Compound	System	Theory	Remark	Isotropic ⁶⁹Ga hyperfine coupling a [MHz]	Axial ⁶⁹Ga hyperfine coupling b (A∥ = a + 2b) [MHz]
wurtzite GaN	Ga vacancy defect complexed with F at the N position, charge 0, spin 1/2, about C1 symmetry, nucleus: Ga with 4 N at 1.92 to 1.95 Å, 1.92 Å from the atom with the most spin	DD-PBE0 on HSE06 geometries	the isotropic part lacks core polarization	-102	1.14